{"compound": "ordered In0.75Al0.25P(110) surface", "space_group": "#215", "method": "DFT (r2SCAN)", "specific surface energy [J/m^2]": 0.79}
{"compound": "strontium cerium oxide", "space_group": "#62", "system": "neutral Sr vacancy (V_{Sr})", "method": "DFT (r2SCAN)", "total magnetic moment difference (cell with one vacancy minus perfect cell) [μ_B]": 0.00}
{"compound": "Ag3Hg2Ga3Te8", "space_group": "#81", "method": "the study of doping limits (r2SCAN+rVV10, against HSE06's band edges)", "depth of the n-type pinning level below the bottom of the conduction band [eV]": 0.165, "lowest Fermi level attainable by p-type doping, referenced to the VBM [eV]": 0.11}
{"compound": "BaLaGaO4", "space_group": "P212121", "system": "(111) surface", "method": "DFT (r2SCAN)", "specific surface energy [J/m^2]": 1.08}
{"compound": "SrAgAs", "space_group": "P63/mmc", "method": "DFT (r2SCAN)", "D_calc [g/cc]": 6.02, "energy relative to the most stable decomposition products [meV per atom]": -64, "E_coh per atom [eV atom⁻¹]": 3.43}
{"compound": "BaNiAs2", "space_group": "#63", "method": "DFT (r2SCAN)", "volume [Å3/atom]": 21.6}
{"compound": "Cs3Y3HgCd2Se9", "space_group": "#63", "method": "r2SCAN+rVV10", "volume [Å3/atom]": 31.0}
{"compound": "Ni2PtB", "space_group": "#62", "method": "DFT (r2SCAN)", "G [GPa]": 69, "tensile modulus [GPa]": 190}
{"compound": "ZrSnTe4", "space_group": "#36", "method": "r2SCAN+rVV10", "D_calc [g/cc]": 6.20, "energy relative to the most stable decomposition products [meV per atom]": 7, "E_coh per atom [eV atom⁻¹]": 3.85}
{"compound": "NaRe2O6", "space_group": "#225", "method": "DFT (r2SCAN)", "enthalpy of formation [eV atom⁻¹]": -1.84}
{"compound": "Zr2GaC", "space_group": "P63/mmc", "method": "DFT (r2SCAN)", "volume [Å3/atom]": 17.0}
{"compound": "CaTm2O4", "space_group": "Cmcm", "method": "hybrid DFT (HSE06)", "remark": "4f levels left out", "computed minimum direct band gap [eV]": 5.01, "computed energy gap including spin-orbit interaction [eV]": 4.84}
{"compound": "La2O2(O2)", "space_group": "#12", "method": "hybrid DFT (HSE06)", "computed minimum direct band gap [eV]": 5.44}
{"compound": "SrGaGe", "space_group": "#194", "method": "DFT (r2SCAN)", "volume [Å3/atom]": 24.9}
{"compound": "TaCoSi", "space_group": "Pnma", "method": "DFT (r2SCAN)", "remark": "+0.82 eV on another face", "r2SCAN adsorption energy of H relative to that of OH [eV]": 0.26}
{"compound": "Sb2Te3", "space_group": "P-3m1", "method": "r2SCAN+rVV10", "computed minimum direct band gap [eV]": 0.41}
{"compound": "ZrMn6AlSn5", "space_group": "P-6m2", "method": "DFT (r2SCAN)", "computed band gap [eV]": 0.00}
{"compound": "ScGaO3", "space_group": "#148", "method": "the study of doping limits (r2SCAN, against HSE06's band edges)", "depth of the n-type pinning level below the bottom of the conduction band [eV]": 1.71, "lowest Fermi level attainable by p-type doping, referenced to the VBM [eV]": 1.37}
{"compound": "barium metaantimonate", "space_group": "#162", "system": "gap: HSE06, wavelength: 589, thickness: 500", "method": "r2SCAN with independent particles and HSE06's gap, at long wavelengths", "static refractive index in the independent-particle approximation": 1.78, "static birefringence Δn (IPA)": 0.029}
{"compound": "Ni2RhB", "space_group": "#63", "method": "DFT (r2SCAN)", "remark": "the magnetic order is undecided", "maximum local moment m_max [μ_B]": 0.21, "μ_0M_s [T]": 0.16, "magnitude of the spin polarization at the Fermi level [%]": 40, "E(lowest non-FM order) − E(FM) [meV per magnetic atom]": 2}
{"compound": "ordered Hg0.25Cd0.75Te", "space_group": "#215", "system": "neutral Hg vacancy (V_{Hg}), at the Hg-rich extreme", "method": "r2SCAN+rVV10", "E_f [eV]": 1.85}
{"compound": "NaTaN2", "space_group": "#13", "system": "ISPIN = 1", "method": "DFT (r2SCAN)", "enthalpy of formation [eV atom⁻¹]": -1.12}
{"compound": "ScZr4N5", "space_group": "C2/m", "method": "DFT (r2SCAN)", "enthalpy of formation [eV atom⁻¹]": -2.00}
{"compound": "LiCuIn2Se4", "space_group": "I-4", "method": "r2SCAN+rVV10", "lowest E_f (antisite pair) [eV]": -0.02}